DFT results

AuNa2P [Cmcm] was studied in DFT-r2SCAN, where its cell volume per atom equals 21.3 Å³/atom.

Within DFT-r2SCAN, TaZr2B6 [P6/mmm] is found to have a cell volume per atom of 9.8 Å³/atom.

Within DFT-r2SCAN, Au3MgCa2Ge4 [P-4m2] is found to have a cell volume per atom of 20.6 Å³/atom.

ZrMg14Sc [P4/mmm] was studied in DFT-r2SCAN, where its cell volume per atom equals 22.4 Å³/atom.